We ran r2SCAN+rVV10 on monoclinic Y3Te2S2 (C2/m) and found that its S 3p-band center vs. EF (occupied states) is -4.84 eV.
We ran r²SCAN on rhombohedral BiSn6In12 (R-3m) and found that its Sn 5p-band center vs. EF (occupied states) is -3.16 eV, its occupation n_6s per Bi atom is 1.7, its Bi 6s-band center vs. EF (occupied states) is -10.80 eV, its occupation n_6p per Bi atom is 3.2 and its Bi 6p-band center vs. EF (occupied states) is -2.56 eV.
When Ag5AsSe6 (C2/m) is calculated with r²SCAN, the Se 4p-band center vs. EF (occupied states) is -3.07 eV.
We ran r2SCAN+rVV10 on orthorhombic Bi2KCl8 (Cmmm) and found that its Cl 3p-band center vs. EF (occupied states) is -2.67 eV.
We ran r²SCAN on monoclinic Y6As3P2Se (C2/m) and found that its P 3p-band center vs. EF (occupied states) is -2.95 eV, its occupation n_4p per Se atom is 4.7 and its Se 4p-band center vs. EF (occupied states) is -4.64 eV.
We ran r2SCAN+rVV10 on orthorhombic Tl3Rb3As2 (Cmcm) and found that its As 4s-band center vs. EF (occupied states) is -9.98 eV, its occupation n_4p per As atom is 3.9 and its As 4p-band center vs. EF (occupied states) is -1.82 eV.
When trigonal TiSc3C2S2 (P3m1) is calculated with r²SCAN, the S 3p-band center vs. EF (occupied states) is -4.45 eV.
We ran r²SCAN on hexagonal BiSc4P3 (P63/mmc) and found that its P 3p-band center vs. EF (occupied states) is -3.05 eV.
When rhombohedral ScYSb2 (R-3m) is calculated with r2SCAN+rVV10, the Sb 5p-band center vs. EF (occupied states) is -2.39 eV.
We ran r2SCAN+rVV10 on tetragonal Sn3AgSe4 (I4/mmm) and found that its Se 4p-band center vs. EF (occupied states) is -3.27 eV.
When trigonal Ni2LaBaSb2 (P-3m1) is calculated with r2SCAN+rVV10, the Ni 3d-band center vs. EF (occupied states) is -1.22 eV, the occupation n_5s per Sb atom is 1.6, the Sb 5s-band center vs. EF (occupied states) is -9.31 eV, the occupation n_5p per Sb atom is 4.1 and the Sb 5p-band center vs. EF (occupied states) is -2.63 eV.
When EuZn2As2 (P-3m1) is calculated with r²SCAN, the As 4s-band center vs. EF (occupied states) is -11.80 eV, the occupation n_4p per As atom is 4.4 and the As 4p-band center vs. EF (occupied states) is -3.56 eV.